Calculated properties

When the gas-phase oxidative addition RuH2(PF3)3 + SiH2Cl2 → RuH2(SiH2Cl)Cl(PF3)3 is calculated with PBE0-D3(BJ)//ωB97X-D3(BJ) (remark: the same calculation in ωB97M-V missed its lab check on transition metals' reaction enthalpies; an atom bridges the metal and another atom in the product), the enthalpy of reaction at 298 K is -77.3 kJ mol⁻¹.
We ran ωB97M-V//ωB97X-D3(BJ) on the gas-phase reaction Ru(acac)2(CO) + cyclo[NHSiH2NHSiH2] → RuH(cyclo[NSiH2NHSiH2])(acac)2(CO) (second reactant: a molecular model of a silazane ring of two Si; surface modeled: silicon nitride; acac: acetylacetonate) (remark: not checked against measurements; the pair has a much lower bound form, so the molecule may stay on the site instead; the product's new H bridges the metal and a ligand's carbon; a structure keeps a stray imaginary mode; a species has a lower, rearranged form; the path may end in a higher isomer of the product) and found that its enthalpy of reaction at 298 K is 93.4 kJ mol⁻¹, its Gibbs free energy change for the reaction at 100 °C and 1 bar is 165.7 kJ mol⁻¹, its Gibbs free energy change for the reaction at 200 °C and 1 bar is 185.8 kJ mol⁻¹, its Gibbs free energy change for the reaction at 300 °C and 1 bar is 205.9 kJ mol⁻¹ and its Gibbs free energy change for the reaction at 400 °C and 1 bar is 225.8 kJ mol⁻¹.
When the gas-phase ligand exchange Mo((CH3)3CN)2Cl2 + AlH3 → MoH((CH3)3CN)2Cl + AlH2Cl is calculated with ωB97M-V//ωB97X-D3(BJ) (remark: not checked against measurements), the enthalpy of reaction at 298 K is -44.9 kJ mol⁻¹, the Gibbs free energy change for the reaction at 100 °C and 1 bar is -53.6 kJ mol⁻¹, the Gibbs free energy change for the reaction at 200 °C and 1 bar is -56.2 kJ mol⁻¹, the Gibbs free energy change for the reaction at 300 °C and 1 bar is -58.8 kJ mol⁻¹ and the Gibbs free energy change for the reaction at 400 °C and 1 bar is -61.4 kJ mol⁻¹.
We ran PBE0-D3(BJ)//ωB97X-D3(BJ) on the gas-phase addition Mo((CH3)3CN)2Cl2 + HCl → Mo((CH3)3CNH)((CH3)3CN)Cl3 (remark: not checked against measurements) and found that its enthalpy of reaction at 298 K is -70.8 kJ mol⁻¹.
We ran r²SCAN-D4//ωB97X-D3(BJ) on the gas-phase reaction MoOCl4 + Si(OCH3)(OSiH3)3 → Mo(OSi(OSiH3)3)(CH3O)Cl4 (second reactant: a molecular model of a methoxy group; surface modeled: silica) (remark: not checked against measurements) and found that its enthalpy of reaction at 298 K is -40.2 kJ mol⁻¹.
When the gas-phase formation of InCl₃ and HF from InCl₂F and HCl by protonolysis is calculated with PW6B95-D3(BJ)//ωB97X-D3(BJ), the enthalpy of reaction at 298 K is -55.6 kJ mol⁻¹.
We ran PBE0-D3(BJ)//ωB97X-D3(BJ) on gas-phase ligand exchange between MoH(O)₂Br and BH₃ to form MoH₂(O)₂ and BH₂Br (remark: not checked against measurements) and found that its enthalpy of reaction at 298 K is 63.6 kJ mol⁻¹.
When gas-phase ligand exchange between MoH(O)₂F and SiH₄ to form MoH₂(O)₂ and SiH₃F is calculated with r²SCAN-D4//ωB97X-D3(BJ) (remark: not checked against measurements), the enthalpy of reaction at 298 K is 38.2 kJ mol⁻¹.
When the gas-phase oxidative addition CoCp(CO) + HBr → CoHCpBr(CO) is calculated with PW6B95-D3(BJ)//ωB97X-D3(BJ) (remark: the same calculation in ωB97M-V missed its lab check on transition metals' reaction enthalpies; a species has a lower, rearranged form), the enthalpy of reaction at 298 K is -64.3 kJ mol⁻¹.
We ran ωB97M-V//ωB97X-D3(BJ) on the gas-phase ligand exchange GeH2Cl2 + AlH3 → GeH3Cl + AlH2Cl (remark: not checked against measurements) and found that its enthalpy of reaction at 298 K is -93.8 kJ mol⁻¹, its Gibbs free energy change for the reaction at 100 °C and 1 bar is -97.2 kJ mol⁻¹, its Gibbs free energy change for the reaction at 200 °C and 1 bar is -98.1 kJ mol⁻¹, its Gibbs free energy change for the reaction at 300 °C and 1 bar is -98.9 kJ mol⁻¹ and its Gibbs free energy change for the reaction at 400 °C and 1 bar is -99.8 kJ mol⁻¹.
We ran ωB97M-V//ωB97X-D3(BJ) on the gas-phase oxygen transfer Ir(hfac)(CO) + N2O → IrO(hfac)(CO) + N2 (hfac: hexafluoroacetylacetonate) (remark: this method missed its lab check on transition metals' reaction enthalpies; strong spin-orbit coupling is left out) and found that its enthalpy of reaction at 298 K is -231.4 kJ mol⁻¹, its Gibbs free energy change for the reaction at 100 °C and 1 bar is -234.5 kJ mol⁻¹, its Gibbs free energy change for the reaction at 200 °C and 1 bar is -235.3 kJ mol⁻¹, its Gibbs free energy change for the reaction at 300 °C and 1 bar is -236.2 kJ mol⁻¹ and its Gibbs free energy change for the reaction at 400 °C and 1 bar is -237.2 kJ mol⁻¹.
When the gas-phase protolysis Si(OCH3)4 + PH3 → CH3OSi(OCH3)(PH2)OCH3 + CH3OH is calculated with PBE0-D3(BJ)//ωB97X-D3(BJ), the enthalpy of reaction at 298 K is 91.9 kJ mol⁻¹.
We ran PW6B95-D3(BJ)//ωB97X-D3(BJ) on the gas-phase oxidative addition Rh(C2H4)Cp + H2S → RhH(C2H4)Cp(SH) (remark: the same calculation in ωB97M-V missed its lab check on transition metals' reaction enthalpies) and found that its enthalpy of reaction at 298 K is -110.8 kJ mol⁻¹.
When the gas-phase protolysis ScCp2Cl + HI → ScCpClI + CpH is calculated with r²SCAN-D4//ωB97X-D3(BJ) (remark: the same calculation in ωB97M-V missed its lab check on transition metals' reaction enthalpies), the enthalpy of reaction at 298 K is 6.8 kJ mol⁻¹.
We ran r²SCAN-D4//ωB97X-D3(BJ) on the gas-phase abstraction pathway from B(CH₃)₃ + Cl to B(CH₂)(CH₃)₂ + HCl and found that its enthalpy of reaction at 298 K is -42.0 kJ mol⁻¹.
When the gas-phase reaction Ru(C2H5)Cp(CO)2 + Si(O)(OSiH3)2 → Ru(OSi(OSiH3)2(CH2CH3))Cp(CO)2 (second reactant: a molecular model of a silanone, which is an Si=O; surface modeled: silica) is calculated with PW6B95-D3(BJ)//ωB97X-D3(BJ) (remark: not checked against measurements), the enthalpy of reaction at 298 K is -212.8 kJ mol⁻¹.
We ran PW6B95-D3(BJ)//ωB97X-D3(BJ) on the gas-phase oxygen transfer Pt(acac)2 + N2O → PtO(acac)2 + N2 (acac: acetylacetonate) (remark: the same calculation in ωB97M-V missed its lab check on transition metals' reaction enthalpies) and found that its enthalpy of reaction at 298 K is 91.3 kJ mol⁻¹.
We ran CCSD(T)//ωB97X-D3(BJ) on the gas-phase formation of Ta(NH₂)₃F₂ and HF from Ta(NH₂)₂F₃ and NH₃ by protonolysis (remark: the same calculation in ωB97M-V missed its lab check on transition metals' reaction enthalpies) and found that its enthalpy of reaction at 298 K is 83.6 kJ mol⁻¹.
We ran PBE0-D3(BJ)//ωB97X-D3(BJ) on the gas-phase insertion MoHCp(CO)3 + SiCl2 → Mo(SiHCl2)Cp(CO)3 (remark: the same calculation in ωB97M-V missed its lab check on transition metals' reaction enthalpies) and found that its enthalpy of reaction at 298 K is -212.1 kJ mol⁻¹.
We ran r²SCAN-D4//ωB97X-D3(BJ) on the gas-phase formation of SiHCl(NH₂)₂ and HCl from SiHCl₂NH₂ and NH₃ by protonolysis and found that its enthalpy of reaction at 298 K is 27.2 kJ mol⁻¹.
We ran ωB97M-V//ωB97X-D3(BJ) on the gas-phase protolysis MoCl2I3 + HI → MoClI4 + HCl (remark: this method missed its lab check on transition metals' reaction enthalpies) and found that its enthalpy of reaction at 298 K is -4.7 kJ mol⁻¹, its Gibbs free energy change for the reaction at 100 °C and 1 bar is 1.6 kJ mol⁻¹, its Gibbs free energy change for the reaction at 200 °C and 1 bar is 3.7 kJ mol⁻¹, its Gibbs free energy change for the reaction at 300 °C and 1 bar is 5.8 kJ mol⁻¹ and its Gibbs free energy change for the reaction at 400 °C and 1 bar is 7.9 kJ mol⁻¹.
We ran r²SCAN-D4//ωB97X-D3(BJ) on the gas-phase ligand exchange Hf(N(CH3)2)4 + BCl3 → Hf(N(CH3)2)3Cl + BCl2N(CH3)2 (remark: not checked against measurements) and found that its enthalpy of reaction at 298 K is -183.2 kJ mol⁻¹.
We ran PW6B95-D3(BJ)//ωB97X-D3(BJ) on the gas-phase abstraction by NH₂ from Al(CH₃CH(CH₃)O)(CH₃)₂, giving Al(CH₃CH(CH₂)O)(CH₃)₂ + NH₃ and found that its enthalpy of reaction at 298 K is -18.9 kJ mol⁻¹.
We ran PW6B95-D3(BJ)//ωB97X-D3(BJ) on the ligand swap between CpMo(CO)2(C3H5) and BCl₃ in the gas phase, forming CpMo(CO)2Cl + BCl₂CH₂CHCH₂ (remark: not checked against measurements) and found that its enthalpy of reaction at 298 K is 81.8 kJ mol⁻¹.
When the gas-phase ligand exchange Pt(MeCp)(CH3)3 + GeH4 → PtH(MeCp)(CH3)2 + GeH3CH3 is calculated with PW6B95-D3(BJ)//ωB97X-D3(BJ) (remark: not checked against measurements), the enthalpy of reaction at 298 K is -39.6 kJ mol⁻¹.
When the gas-phase protolysis BCl(OH)2 + H2O → B(OH)3 + HCl is calculated with PW6B95-D3(BJ)//ωB97X-D3(BJ), the enthalpy of reaction at 298 K is -42.9 kJ mol⁻¹.
When the gas-phase protolysis TiCpCl3 + N2H4 → Ti(NH2NH)Cl3 + CpH is calculated with PBE0-D3(BJ)//ωB97X-D3(BJ) (remark: the same calculation in ωB97M-V missed its lab check on transition metals' reaction enthalpies), the enthalpy of reaction at 298 K is 32.0 kJ mol⁻¹.
We ran PW6B95-D3(BJ)//ωB97X-D3(BJ) on Zr(N(CH₃)₂)4(g) + HI(g) → Zr(N(CH₃)₂)3I(g) + HN(CH₃)₂(g) (remark: the same calculation in ωB97M-V missed its lab check on transition metals' reaction enthalpies) and found that its enthalpy of reaction at 298 K is -122.5 kJ mol⁻¹.
When the gas-phase insertion TiCpCl3 + SiF2 → Ti(SiClF2)CpCl2 is calculated with PW6B95-D3(BJ)//ωB97X-D3(BJ) (remark: the same calculation in ωB97M-V missed its lab check on transition metals' reaction enthalpies), the enthalpy of reaction at 298 K is -107.5 kJ mol⁻¹.
When TaCl₅ + GeH₂ → Ta(GeH₂Cl)Cl₄ (insertion, gas phase) is calculated with PBE0-D3(BJ)//ωB97X-D3(BJ) (remark: the same calculation in ωB97M-V missed its lab check on transition metals' reaction enthalpies; the bond is only partly broken in the product), the enthalpy of reaction at 298 K is -155.3 kJ mol⁻¹.
When the gas-phase formation of Zr(CH₃O)₃Cl and HCl from Zr(CH₃O)₂Cl₂ and CH₃OH by protonolysis is calculated with PW6B95-D3(BJ)//ωB97X-D3(BJ) (remark: the same calculation in ωB97M-V missed its lab check on transition metals' reaction enthalpies), the enthalpy of reaction at 298 K is 24.2 kJ mol⁻¹.
When the gas-phase protonolysis Ir(Me-amd)(CO)₂ + CH₃OH → Ir(CH₃O)(CO)₂ + HMe-amd (HMe-amd: N,N'-dimethylacetamidine, Me-amd: N,N'-dimethylacetamidinate) is calculated with PW6B95-D3(BJ)//ωB97X-D3(BJ) (remark: the same calculation in ωB97M-V missed its lab check on transition metals' reaction enthalpies), the enthalpy of reaction at 298 K is 123.6 kJ mol⁻¹.